DFT results

formula, space group, case, theory, remark, highest Γ-point phonon frequency [cm⁻¹]
VCu₆In, "P4/mmm, No. 123", -, PBEsol, not the ground state; without LO-TO splitting, 257
MnRh₂In, "P4/mmm, No. 123", -1% (001) biaxial strain, SevenNet-0 (machine-learned potential), without LO-TO splitting, 211
montroydite (HgO), "Pnma, No. 62", -, PET-OMat-S+D3(BJ) (machine-learned potential), without LO-TO splitting, 559
PbMgAsO4F, C2/c, -, SevenNet-0 (machine-learned potential), without LO-TO splitting, 789